Computed values

| compound | space group | theory | remark | energy relative to the P-6m2 phase [meV/atom] |
|---|---|---|---|---|
| hafnium monosulfide | I4_1md, tetragonal | hybrid DFT (HSE06) | doubtful: it includes the strain energy of another functional's geometry | 25.36 |
| TiNbAlC | P-3m1, trigonal | hybrid DFT (HSE06) | doubtful: it includes the strain energy of another functional's geometry | 20.00 |
| HfTe | P63mc | SCAN | - | 533.2 |